DFT results

amorphous In-Ga-Zn oxide (In:Ga:Zn = 4:1:1), O atom (bonded to 3 In; 3.54 Å from the defect) at an O vacancy holding two H (charge 0; as two H on metals; the missing O was bonded to 4 In; nearest metals In at 2.1 Å, In at 2.2 Å, In at 2.3 Å, In at 2.4 Å and Ga at 3.2 Å) / HSE06 on r2SCAN geometries (remark: such values missed their lab check; a learned potential made the glass) / quadrupole coupling C_Q of ¹⁷O: 4.89 MHz